Computed values

amorphous InGaZnO4 (cooled at 270 K/ps), O atom (bonded to 1 In and 2 Ga; 3.18 Å from the defect) at an O vacancy (charge +2; the missing O was bonded to 1 In, 1 Ga and 2 Zn; nearest metals Ga at 2.2 Å, In at 2.4 Å, Zn at 2.7 Å, Zn at 2.9 Å and Ga at 3.3 Å) | r²SCAN (remark: not checked against measurements; a learned potential made the glass; without the cell's charged background, about 0.2 eV higher per unit of positive charge; with the core hole its sign may differ) | initial-state O 1s core-level binding energy shift relative to the O average in the defect-free film 0.36 eV | initial-state O 1s core-level shift (CLS) from the same atom's binding energy in the pristine structure 0.36 eV